1. AgSnTeI [P3m1]: r2SCAN meta-GGA density 5.80 g/cm³, energy above competing phases 53 meV/atom, cohesive energy 2.67 eV/atom
2. LaOsSi3 [I4mm]: r2SCAN meta-GGA volume 18.4 Å³ per atom